DFT results

Compound; Space group; Case; Theory; Shear modulus (Hill average) [GPa]; Young's modulus (Hill average) [GPa]; Elastic constant C11 [GPa]; Elastic constant C12 [GPa]; Elastic constant C13 [GPa]; Elastic constant C33 [GPa]
trigonal LuInGa₂O₆; P3̄m1, no. 164; lattice fixed to that of ScInGa₂O₆; DFT (PBEsol); 82.15; 218.6; 317.7; 177.8; 160.9; 301.9
rhombohedral NiO₈ICl; R3, no. 146; -; rVV10; 17.47; 42.47; 57.26; 18.90; 12.32; 32.72